DFT results

crystal, symmetry, experiment, method, formation energy per atom [eV/atom]
Ba2NiGe2, #65, -, r2SCAN, -0.57
ScCoNi, Imma, -, r2SCAN, -0.35
Cr3C14Te6, #147, -, r2SCAN, -0.13
BaCu2O4, #74, -, r2SCAN+U, -1.38
Rb2Sb3, #69, -, r2SCAN+rVV10, -0.46
BaNi3O7, #148, -, r2SCAN+U, -1.20
Ba4Sr3O2(O2)5, I4/mmm, -, HSE06, -2.06
Sr5NiBi2, Pbam, -, r2SCAN+rVV10, -0.65
Ca2Y2HfSi3O13, #2, -, r2SCAN+rVV10, -3.55
LiMgAs, #216, -, r2SCAN, -0.89
CsGaO2, #122, -, r2SCAN+rVV10, -2.05
CsCuS, Pnma, -, r2SCAN+rVV10, -0.86
N2H8ThW6S20Br8Cl6, #2, -, HSE06+D3, -0.64
WF6, Pnma, "WF6 (phase not stated): formation enthalpy = -418.2 kcal/mol (solid, referred to 298 K, above its melting point)", r2SCAN+rVV10, -2.92
SrSi4O9, #40, -, r2SCAN, -3.06
Zr4O2N3, #166, -, r2SCAN, -2.42